Simulation summary

crystal & case & method & remark & result \\
\hline
a-HfO2 (6.7 OH/nm²) & S atom (bonded to 4 F) of intact adsorbed SF4, coverage = 0.84/nm2 & HSE06 ΔSCF on r2SCAN+rVV10 geometries & its lab check passed, but had no case like this; one small patch, and a learned potential made the glass; less sure, as electrons probably drifted into a level that the hole pulls down; functionals disagree widely & S 2p3/2 BE (vs. E_vac of the adsorbate-free surface, one-point calibration to experiment) 175.62 eV \\
clean C54 TiSi2(001) surface & S atom (bonded to 2 Si and 2 Ti of the surface) of adsorbed atomic S, coverage = 0.64/nm2 & r2SCAN ΔSCF on r2SCAN+rVV10 geometries & its lab check passed, but had no case like this; the thin slab distorts; the surface is metastable, as it has a lower form & BE(S 2p3/2) relative to the Fermi edge with single-line experimental calibration 162.47 eV \\
α-cristobalite SiO2(101) surface with 4.9 single silanol groups per nm² & S atom (in HMnS; bonded to H and Mn; accepting an H bond from O) of the adsorbed product of the step O-Mn(EtCp)* + H2S → O-Mn(SH)* + EtCpH (earlier: Mn(EtCp)2 binds at O-H and loses EtCp as EtCpH), coverage = 0.61/nm2 & r2SCAN ΔSCF on r2SCAN+rVV10 geometries & its lab check passed, but had no case like this; the product may have lower forms & S 2p3/2 BE (vs. E_vac of the adsorbate-free surface, one-point calibration to experiment) 167.36 eV \\
Si(100)-(2×1) with every dimer capped by one OH and one H, the OH groups aligned on one side of the row & S atom (in O2S; bonded to 2 O) of reacted SO2 (inserted into a surface Si-Si bond), coverage = 0.85/nm2 & r2SCAN ΔSCF on r2SCAN+rVV10 geometries & its lab check passed, but had no case like this; the surface is metastable, as it has a lower form; other products may be lower; less sure, as electrons probably drifted into a level that the hole pulls down & S 2p3/2 BE (vs. E_vac of the adsorbate-free surface, one-point calibration to experiment) 169.32 eV \\
Si4O5N2 on (001)-oriented Si & added S atom (bonded to 2 Si at 2.10 to 2.12 Å with an angle of 95°; 4.0 Å into the amorphous Si4O5N2 from the interface) at an N dangling bond (backed by two Si) with S in place of the N (charge 0; 4.0 Å into the amorphous Si4O5N2 from the interface) in a stack & PBEsol ΔSCF on HSE06 geometries & atoms' shifts narrowly missed their lab check; one small model of the interface & Si-VBM-referenced S 2p3/2 binding energy Eb with single-line calibration to experiment 162.32 eV \\